Computed values

| Crystal | Symmetry | System | Theory | Remark | CBM depth below vacuum [eV] |
|---|---|---|---|---|---|
| Sr2CdSb2 | Cmc21 | (110) surface, 9.1 Å film | HSE12 | - | 2.08 |
| Bi5Sb7 | #8 | (010) facet, t_film = 19.9 Å | hybrid DFT (HSE06) | - | 4.13 |
| ScIn4N5 | Cm | (010) surface, 3.5 Å film | optB88-vdW | - | 3.53 |
| CdHgZnSe3 | #8 | (010) facet, t_film = 10.5 Å | DFT (LDA) | - | 4.55 |
| AsS2 | #5 | isolated sheet, 2 ML | r²SCAN+D3(BJ) | doubtful: the cells may differ in a second way, such as a distortion that only some of them made, so their differences needn't come from the stated change | 3.56 |
| KCdBiCl6 | #149 | (11-20) facet, t_film = 6.9 Å | AM05 | - | 3.62 |
| RbSnCl2I | #11 | (001) facet, t_film = 8.2 Å | hybrid DFT (HSE06) | - | 2.65 |
| KCO2H | #63 | (100) facet, t_film = 8.8 Å | DFT (LDA) | - | 3.11 |
| GdSeO3Cl | Pnma | (010) surface, 10.5 Å film | DFT (r2SCAN) | - | 3.16 |
| Hf2Zr2S5Te3 | Pm | sheet, 1 layer | r²SCAN+D3(BJ) | - | 5.12 |
| MgCdHgTe3 | Cm | (010) surface, 9.2 Å film | DFT (r2SCAN) | - | 3.77 |
| AuBiTe | P213 | (001) surface, 6.9 Å film | hybrid DFT (HSE06) | - | 4.25 |
| rutile MgF2 | P42/mnm | (100) surface, 13.9 Å film | DFT (PBEsol) | - | 3.03 |
| In2MnNiO6 | P21/c | (010) surface, 5.3 Å film | vdW-DF2 | - | 5.67 |
| Ag2AlBSe4 | I-4 | (100) surface, 8.6 Å film | DFT (PBEsol) | - | 4.45 |
| Ba2PbF6 | #71 | (001) facet, t_film = 19.2 Å | SOGGA | - | 0.62 |
| GaAl2As3 | #31 | (100) facet, t_film = 12.1 Å | DFT (PBEsol) | - | 4.31 |
| SrAg4 | #139 | (100) facet, t_film = 4.3 Å | HISS+SOC | doubtful | 3.65 |
| ordered PbS0.5Te0.5 | #12 | (001) facet, t_film = 14.3 Å | DFT (LDA) | - | 3.85 |
| AgGaP2S6 | #5 | isolated sheet, 1 monolayer | r²SCAN+D3(BJ) | - | 4.30 |
| ordered In0.25Al0.75As | #156 | (11-20) facet, t_film = 6.1 Å | DFT (r2SCAN) | - | 4.33 |
| InGaSe3 | #9 | (010) facet, t_film = 17.9 Å | HISS | - | 4.43 |
| BaMgY2O5 | Immm | (100) surface, 7.5 Å film | DFT (LDA) | - | 1.90 |
| RbH2OF | #62 | (010) facet, t_film = 8.3 Å | HISS | - | 0.73 |
| rutile-type CaCl2 | - | (101) facet, t_film = 10.4 Å | hybrid DFT (HSE06) | - | 1.83 |
| SnZnSe2 | #186 | isolated sheet, 2 ML | rVV10 | doubtful | 5.43 |
| GaAl2N3 | Cc | (010) surface, 14.1 Å film | rev-vdW-DF2 | - | 3.42 |
| ordered Cs0.8K0.2Au | #123 | (110) facet, t_film = 8.8 Å | TASK | - | 0.91 |
| CoO8Cl2 | #148 | isolated sheet, 1 monolayer | r²SCAN+rVV10 | - | 5.81 |
| Al4CO4 | #36 | (010) facet, t_film = 8.6 Å | DFT (PBEsol) | - | 4.99 |
| HfSn2S4Se2 | #12 | isolated sheet, 1 monolayer | DFT (LDA) | - | 5.82 |
| BaS3 | #41 | (100) facet, t_film = 10.3 Å | DFT (LDA) | - | 3.47 |